DFT results

[HSE06 on r²SCAN geometries] a-InGaZnO (In:Ga:Zn = 1:3:6), O atom (bonded to 1 In, 1 Ga and 2 Zn at 1.97 to 2.16 Å), defect-free, quenched sample 5 (remark: such values missed their lab check; a learned potential made the glass): C_Q (e²qQ/h) of ¹⁷O = 4.34 MHz
[LAK on r²SCAN geometries] amorphous indium gallium oxide with an atomic In:Ga ratio of 3:1, O atom (bonded to 2 In and 1 Ga; to 2 In and 2 Ga without the defect; 3.22 Å from the defect) at an O vacancy (charge +2; the missing O was bonded to 3 In; nearest metals In at 2.2 Å, In at 2.3 Å, In at 2.4 Å, Ga at 3.6 Å and Ga at 3.8 Å) (remark: such values missed their lab check; a learned potential made the glass; includes a lasting rearrangement of the glass): C_Q (e²qQ/h) of ¹⁷O = 4.58 MHz
[r2SCAN] a-InGaZnO (In:Ga:Zn = 1:1:2), O atom (bonded to 1 In, 1 Ga and 1 Zn; 3.48 Å from the defect) at an O vacancy holding one H (charge -1; as H on metal; the missing O was bonded to 2 Ga and 1 Zn; nearest metals Ga at 1.5 Å, Ga at 1.7 Å, Zn at 2.1 Å, Zn at 3.2 Å and Zn at 3.4 Å) (remark: such values missed their lab check; a learned potential made the glass; metals trap two of the electrons, and in HSE06 such forms are almost never as stable as charge +1): C_Q (e²qQ/h) of ¹⁷O = 4.53 MHz, asymmetry ηQ of the quadrupole coupling tensor = 0.49
[LAK on r²SCAN geometries] amorphous indium zinc oxide with an atomic In:Zn ratio of 1:3, O atom (bonded to 3 In and 1 Zn; 3.88 Å from the defect) at interstitial H (charge -1; as a hydroxyl; nearest metals Zn at 2.4 Å, Zn at 2.9 Å, In at 2.9 Å, Zn at 2.9 Å and In at 3.0 Å) (remark: such values missed their lab check; a learned potential made the glass; it may ionize in a larger cell; metals trap two of the electrons, and in HSE06 such forms are almost never as stable as charge +1; includes a lasting rearrangement of the glass): C_Q (e²qQ/h) of ¹⁷O = 3.75 MHz
[r2SCAN] amorphous gallium zinc oxide with an atomic Ga:Zn ratio of 1:1, O atom (bonded to 2 Ga and 2 Zn; 3.74 Å from the defect) at interstitial H (charge -1; as a hydroxyl; nearest metals Ga at 2.5 Å, Zn at 2.6 Å, Zn at 2.8 Å, Zn at 2.8 Å and Ga at 3.1 Å) (remark: such values missed their lab check; a learned potential made the glass; metals trap two of the electrons; includes a lasting rearrangement of the glass; the sign means little, as η is near 1): C_Q (e²qQ/h) of ¹⁷O = 1.80 MHz, asymmetry ηQ of the quadrupole coupling tensor = 0.97
[HSE06 on r²SCAN geometries] a-InGaZnO (In:Ga:Zn = 2:1:1), O atom (bonded to 3 In and 1 Ga; 3.28 Å from the defect) at an O vacancy holding two H (charge +2; as one H on metal and a hydroxyl; the missing O was bonded to 1 In, 2 Ga and 1 Zn; nearest metals Ga at 1.7 Å, Zn at 2.0 Å, In at 2.2 Å, Ga at 2.9 Å and In at 3.8 Å) (remark: such values missed their lab check; a learned potential made the glass): C_Q (e²qQ/h) of ¹⁷O = -3.68 MHz
[HSE06 on r²SCAN geometries] a-InGaZnO (In:Ga:Zn = 1:4:1), O atom (bonded to 1 In and 2 Ga; 3.57 Å from the defect) at interstitial H (charge +1; as a hydroxyl; nearest metals Ga at 2.4 Å, In at 2.7 Å, Ga at 3.0 Å, Zn at 3.1 Å and Ga at 3.4 Å) (remark: such values missed their lab check; a learned potential made the glass): C_Q (e²qQ/h) of ¹⁷O = 6.41 MHz
[r2SCAN] amorphous indium gallium oxide with an atomic In:Ga ratio of 1:2, O atom (of a hydroxyl; neighbours Ga at 1.85 Å (which has 4 O), In at 2.20 Å (6 O); H at 1.003 Å; 1.0 Å from the defect) at interstitial H (charge +1; as a hydroxyl; nearest metals Ga at 2.4 Å, Ga at 2.5 Å, In at 2.6 Å, Ga at 2.9 Å and In at 3.3 Å) (remark: such values missed their lab check; a learned potential made the glass; includes a lasting rearrangement of the glass): C_Q (e²qQ/h) of ¹⁷O = 6.49 MHz, asymmetry ηQ of the quadrupole coupling tensor = 0.67
[HSE06 on r²SCAN geometries] a-InGaZnO (In:Ga:Zn = 10:1:1), O atom (bonded to 3 In and 1 Zn; 2.86 Å from the defect) at an O vacancy (charge +2; the missing O was bonded to 4 In; nearest metals In at 2.1 Å, In at 2.4 Å, In at 2.4 Å, In at 2.7 Å and In at 3.6 Å) (remark: such values missed their lab check; a learned potential made the glass): C_Q (e²qQ/h) of ¹⁷O = 2.81 MHz
[r2SCAN] amorphous indium gallium oxide with an atomic In:Ga ratio of 1:5, O atom (bonded to 1 In and 3 Ga at 1.89 to 2.46 Å), defect-free, quenched sample 4 (remark: such values missed their lab check; a learned potential made the glass): C_Q (e²qQ/h) of ¹⁷O = -2.16 MHz, asymmetry ηQ of the quadrupole coupling tensor = 0.87
[HSE06 on r²SCAN geometries] amorphous In-Zn oxide (In:Zn = 2:1), O atom (bonded to 4 In; 2.84 Å from the defect) at an O vacancy (charge +2; the missing O was bonded to 3 In; nearest metals In at 1.9 Å, In at 2.2 Å, In at 2.5 Å, In at 3.0 Å and In at 3.2 Å) (remark: such values missed their lab check; a learned potential made the glass): C_Q (e²qQ/h) of ¹⁷O = -3.54 MHz
[LAK on r²SCAN geometries] a-InGaZnO (In:Ga:Zn = 2:3:1), O atom (bonded to 2 In and 1 Ga; 3.83 Å from the defect) at an O vacancy with one H 2.1 Å away (charge -1; as H on metal; the missing O was bonded to 1 In and 2 Ga; the metals nearest to the vacant site are Ga at 1.6 Å, Ga at 1.6 Å, In at 2.3 Å, Ga at 3.5 Å and Ga at 3.8 Å) (remark: such values missed their lab check; a learned potential made the glass; metals trap two of the electrons, and in HSE06 such forms are almost never as stable as charge +1): C_Q (e²qQ/h) of ¹⁷O = 4.61 MHz
[r2SCAN] a-InGaZnO (In:Ga:Zn = 3:1:2), O atom (bonded to 2 In, 1 Ga and 1 Zn; 3.43 Å from the defect) at an O vacancy (charge +2; the missing O was bonded to 4 In; nearest metals In at 2.3 Å, In at 2.4 Å, In at 2.5 Å, In at 2.6 Å and Ga at 3.5 Å) (remark: such values missed their lab check; a learned potential made the glass): C_Q (e²qQ/h) of ¹⁷O = 2.47 MHz, asymmetry ηQ of the quadrupole coupling tensor = 0.59
[r2SCAN] a-InGaZnO (In:Ga:Zn = 1:2:1), O atom (neighbours Ga at 1.85 Å (which has 4 O), In at 2.12 Å (5 O), In at 2.12 Å (4 O); 3.14 Å from the defect) at an O vacancy holding one H (charge +1; as H on metal; the missing O was bonded to 2 In and 1 Ga; nearest metals Ga at 1.9 Å, In at 2.3 Å, In at 2.3 Å, Zn at 3.0 Å and In at 3.7 Å) (remark: such values missed their lab check; a learned potential made the glass): C_Q (e²qQ/h) of ¹⁷O = 6.33 MHz, asymmetry ηQ of the quadrupole coupling tensor = 0.13
[LAK on r²SCAN geometries] a-InGaZnO (In:Ga:Zn = 5:1:6), O atom (bonded to 1 Ga and 2 Zn; 3.04 Å from the defect) at interstitial H (charge +1; as a hydroxyl; nearest metals In at 2.6 Å, Zn at 2.7 Å, In at 2.8 Å, In at 2.8 Å and Ga at 2.9 Å) (remark: such values missed their lab check; a learned potential made the glass): C_Q (e²qQ/h) of ¹⁷O = 3.04 MHz
[LAK on r²SCAN geometries] amorphous In-Ga oxide (In:Ga = 2:1), O atom (bonded to 3 In and 1 Ga; 3.58 Å from the defect) at an O vacancy (charge +2; the missing O was bonded to 3 In and 1 Ga; nearest metals In at 2.3 Å, Ga at 2.4 Å, In at 2.5 Å, In at 3.2 Å and Ga at 3.5 Å) (remark: such values missed their lab check; a learned potential made the glass): C_Q (e²qQ/h) of ¹⁷O = 2.52 MHz
[r2SCAN] a-InGaZnO (In:Ga:Zn = 4:1:1), O atom (bonded to 1 In, 1 Ga and 1 Zn; 3.97 Å from the defect) at interstitial H (charge -1; as H on metal; nearest metals In at 1.9 Å, In at 2.0 Å, In at 2.7 Å, In at 2.9 Å and In at 3.5 Å) (remark: such values missed their lab check; a learned potential made the glass; usually not the lowest form at this charge): C_Q (e²qQ/h) of ¹⁷O = 4.19 MHz, asymmetry ηQ of the quadrupole coupling tensor = 0.39
[LAK on r²SCAN geometries] a-InGaZnO (In:Ga:Zn = 2:1:3), O atom (bonded to 2 In and 1 Ga; 3.14 Å from the defect) at interstitial H (charge +1; as a hydroxyl; nearest metals In at 2.5 Å, In at 2.7 Å, In at 2.8 Å, Zn at 2.9 Å and Zn at 3.1 Å) (remark: such values missed their lab check; a learned potential made the glass): C_Q (e²qQ/h) of ¹⁷O = 5.05 MHz
[HSE06 on r²SCAN geometries] amorphous Ga2O3, O atom (bonded to 4 Ga at 1.96 to 2.11 Å), defect-free, quenched sample 7 (remark: such values missed their lab check; a learned potential made the glass): C_Q (e²qQ/h) of ¹⁷O = -1.27 MHz
[r2SCAN] amorphous indium zinc oxide with an atomic In:Zn ratio of 5:1, O atom (bonded to 3 In and 1 Zn at 2.01 to 2.28 Å), defect-free, quenched sample 6 (remark: such values missed their lab check; a learned potential made the glass): C_Q (e²qQ/h) of ¹⁷O = -1.79 MHz, asymmetry ηQ of the quadrupole coupling tensor = 0.65
[r2SCAN] amorphous indium zinc oxide with an atomic In:Zn ratio of 1:5, O atom (bonded to 1 In and 4 Zn; to 4 Zn without the defect; 3.46 Å from the defect) at interstitial H (charge +1; as a hydroxyl; nearest metals Zn at 2.3 Å, Zn at 2.3 Å, Zn at 2.6 Å, Zn at 2.6 Å and Zn at 2.7 Å) (remark: such values missed their lab check; a learned potential made the glass; the sign means little, as η is near 1): C_Q (e²qQ/h) of ¹⁷O = 1.01 MHz, asymmetry ηQ of the quadrupole coupling tensor = 0.93
[LAK on r²SCAN geometries] amorphous InGaZnO4 of low density (5.53 g/cm³), O atom (bonded to 2 In and 1 Ga; 3.78 Å from the defect) at an O vacancy with one H 2.5 Å away (charge -1; as H on metal; the missing O was bonded to 4 In; the metals nearest to the vacant site are In at 1.9 Å, In at 2.0 Å, In at 2.5 Å, In at 2.7 Å and Ga at 3.6 Å) (remark: such values missed their lab check; a learned potential made the glass; metals trap two of the electrons, and in HSE06 such forms are almost never as stable as charge +1; includes a lasting rearrangement of the glass): C_Q (e²qQ/h) of ¹⁷O = 4.62 MHz
[HSE06 on r²SCAN geometries] amorphous Ga-Zn oxide (Ga:Zn = 2:1), O atom (bonded to 2 Ga; 3.48 Å from the defect) at an O vacancy (charge +2; the missing O was bonded to 3 Ga; nearest metals Ga at 1.7 Å, Ga at 1.9 Å, Ga at 2.5 Å, Ga at 3.3 Å and Zn at 3.3 Å) (remark: such values missed their lab check; a learned potential made the glass; includes a lasting rearrangement of the glass): C_Q (e²qQ/h) of ¹⁷O = -5.90 MHz
[LAK on r²SCAN geometries] amorphous Ga-Zn oxide (Ga:Zn = 5:1), O atom (bonded to 3 Ga; 2.38 Å from the defect) at interstitial H (charge -1; as H on metal; nearest metals Ga at 1.7 Å, Ga at 1.9 Å, Ga at 2.7 Å, Ga at 3.3 Å and Ga at 3.4 Å) (remark: such values missed their lab check; a learned potential made the glass; usually not the lowest form at this charge): C_Q (e²qQ/h) of ¹⁷O = 5.27 MHz
[HSE06 on r²SCAN geometries] a-InGaZnO (In:Ga:Zn = 2:1:2), O atom (bonded to 2 In and 2 Zn; 3.42 Å from the defect) at an O vacancy holding two H (charge 0; as two H on metals; the missing O was bonded to 3 In and 1 Zn; nearest metals In at 2.0 Å, Zn at 2.1 Å, In at 2.2 Å, In at 2.3 Å and Zn at 3.6 Å) (remark: such values missed their lab check; a learned potential made the glass): C_Q (e²qQ/h) of ¹⁷O = 2.40 MHz
[LAK on r²SCAN geometries] a-InGaZnO (In:Ga:Zn = 3:1:1), O atom (bonded to 3 In and 1 Zn; 3.09 Å from the defect) at an O vacancy with one H 3.9 Å away (charge -1; as H on metal; the missing O was bonded to 2 In and 1 Zn; the metals nearest to the vacant site are Ga at 1.1 Å, Zn at 1.8 Å, Zn at 2.0 Å, In at 3.3 Å and Zn at 3.4 Å) (remark: such values missed their lab check; a learned potential made the glass; it may ionize in a larger cell; metals trap two of the electrons, and in HSE06 such forms are almost never as stable as charge +1): C_Q (e²qQ/h) of ¹⁷O = 3.05 MHz
[LAK on r²SCAN geometries] amorphous indium gallium oxide with an atomic In:Ga ratio of 1:1, O atom (bonded to 1 In and 2 Ga; 3.86 Å from the defect) at an O vacancy with one H 4.3 Å away (charge -1; as H on metal; the missing O was bonded to 1 In and 2 Ga; the metals nearest to the vacant site are Ga at 1.6 Å, Ga at 1.7 Å, In at 1.8 Å, Ga at 2.7 Å and Ga at 4.2 Å) (remark: such values missed their lab check; a learned potential made the glass; metals trap two of the electrons, and in HSE06 such forms are almost never as stable as charge +1): C_Q (e²qQ/h) of ¹⁷O = 3.54 MHz
[HSE06 on r²SCAN geometries] amorphous In-Zn oxide (In:Zn = 1:2), O atom (bonded to 2 In and 2 Zn at 1.96 to 2.23 Å), defect-free, quenched sample 4 (remark: such values missed their lab check; a learned potential made the glass): C_Q (e²qQ/h) of ¹⁷O = -2.53 MHz
[r2SCAN] a-InGaZnO (In:Ga:Zn = 3:2:1), O atom (bonded to 2 In and 2 Zn at 1.98 to 2.35 Å), defect-free, quenched sample 3 (remark: such values missed their lab check; a learned potential made the glass): C_Q (e²qQ/h) of ¹⁷O = -2.59 MHz, asymmetry ηQ of the quadrupole coupling tensor = 0.61
[r2SCAN] amorphous gallium zinc oxide with an atomic Ga:Zn ratio of 1:5, O atom (bonded to 2 Ga and 1 Zn; 2.99 Å from the defect) at interstitial H (charge -1; as a hydroxyl; nearest metals Zn at 2.5 Å, Zn at 2.5 Å, Zn at 3.3 Å, Zn at 3.4 Å and Zn at 3.6 Å) (remark: such values missed their lab check; a learned potential made the glass; it may ionize in a larger cell; metals trap two of the electrons, and in HSE06 such forms are almost never as stable as charge +1): C_Q (e²qQ/h) of ¹⁷O = 5.64 MHz, asymmetry ηQ of the quadrupole coupling tensor = 0.56